Simulation summary

Formula; Symmetry; System; Theory; Result
SnTi₂CGe₂; I-4m2, #119; -; PBEsol; "second-order elastic constant C33 97.52 GPa; second-order elastic constant C44 19.07 GPa; Voigt-Reuss-Hill Poisson ratio ν_VRH 0.426; polycrystalline longitudinal elastic wave velocity vl 4.600 km s⁻¹; transverse acoustic velocity vT in polycrystalline form 1.655 km s⁻¹; Debye temperature ΘD from the average sound velocity 204.9 K"
ScMo₂B₆; P6/mmm, #191; -; PET-OMat-S (machine-learned potential); ΔHf -0.57 eV atom⁻¹
CuZn₂AlS₄; I-4, #82; -; PBEsol; total (electronic + ionic) dielectric constant 9.0
CsZnBiF₆; P312, #149; under biaxial strain of -1.5% in the (10-10) plane; HSE06; calculated Eg^dir 6.180 eV
GaBNP; P3m1, #156; under biaxial strain of -4.5% in the (10-10) plane; r2SCAN; "cell parameter along the c axis 5.119 angstrom; density 4.751 g/cc; avg. NN distance rNN 1.737 angstrom; d_min(P–first shell) 1.930 angstrom; first-shell P bond distance (max.) 1.976 angstrom; strain perpendicular to the (10-10) plane 1.887 %"
BaAuInGa₂; Imm2, #44; -; PBEsol; ΔHf -0.54 eV atom⁻¹
Ca₂Os₂Ge₂C; C2/m, #12; -; r2SCAN; average distance from Ge to its 4 nearest neighbors 2.547 angstrom
V₂PtC; R3m, #160; -; HSE06; calculated energy band gap 0.00 eV
Tl₆AsPO₈; P3, #143; -; HSE06; calculated energy band gap 3.38 eV
ZrTaV4; F-43m; -; PBEsol+DMFT; "largest persistent d-electron local moment in the paramagnet 0.287 Bohr magnetons; largest equal-time local magnetic moment of any d shell 1.895 Bohr magnetons; quasiparticle mass renormalization 1.197"
WSbO₄; Pnc2, #30; -; r2SCAN; "average DOS within approximately ±0.4 eV of the Fermi level 0.290 states/eV per atom; ω_max(Γ) of the simulation cell 981.7 cm^-1"
ordered Mg₀.₅Hg₀.₅S; Pmc2₁, #26; -; PET-OMAD-S (machine-learned potential); volume per atom 23.8 Å^3/atom
VCr₇; Pm-3, #200; -; RPA@r2SCAN; enthalpy of mixing ΔH_mix with respect to pure Pm-3n chromium and Pm-3n vanadium 3.123 meV atom⁻¹
ZrPt₂Cu; I4/mmm, #139; -; HISS; "average DOS within approximately ±0.2 eV of the Fermi level 0.323 states/eV per atom; mean Fermi speed 6.803 10⁵ m/s"
NbPt₂S₆; C2/m, #12; -; PBEsol; average DOS within approximately ±0.2 eV of the Fermi level 0.571 states/eV per atom
NbPtIr₄; F-43m, #216; -; PBEsol; volume per atom 15.5 Å^3/atom